Calculated properties

Crystal & Symmetry & Functional & Remark & ω$_{max}$(Γ) [cm^-1] \\
\hline
Zr$_{3}$TiGe$_{4}$O$_{12}$ & Pm, No. 6 & r2SCANh & without LO-TO splitting & 789 \\
orthorhombic NaTaO3 & Pnma & HSE06 & without LO-TO splitting & 966 \\
Ca$_{3}$Nb$_{2}$O$_{8}$ & I4$_{1}$/a, No. 88 & r²SCAN & without LO-TO splitting & 822 \\
BaAg2SiS4 & I222 & r2SCAN+rVV10 & without LO-TO splitting & 516 \\
BaZn(BO$_{3}$)F & P$\bar{6}$, No. 174 & r²SCAN & without LO-TO splitting & 1252 \\
langasite-type Sr$_{3}$Al$_{3}$TaSi$_{2}$O$_{14}$ & - & r2SCANh & without LO-TO splitting & 1013 \\
ZnSnN$_{2}$ & P3m1, No. 156 & r²SCAN & without LO-TO splitting & 687 \\
RaSr$_{3}$Ti$_{4}$O$_{12}$ & P4/mmm, No. 123 & r2SCANh & without LO-TO splitting & 796 \\
Gd$_{3}$InO$_{6}$ & Ia$\bar{3}$, No. 206 & r2SCAN+rVV10 & without LO-TO splitting & 575 \\
BaAl2O(BO3)2 & R32 & HSE06 & without LO-TO splitting & 1306 \\
ordered Sr$_{0.5}$Ca$_{0.5}$O$_{2}$ & C2/m, No. 12 & r2SCANh & without LO-TO splitting & 954 \\
BaSr$_{2}$O$_{3}$ & P$\bar{3}$m1, No. 164 & r2SCAN0 & without LO-TO splitting & 449 \\